Simulation summary

ScAl2N3 [I-4m2], Fe substituting for Al, 1 in 10 by TASK -> theoretical maximum gap around the Fermi energy 2.368 eV, theoretical E_LUMO − E_HOMO 2.368 eV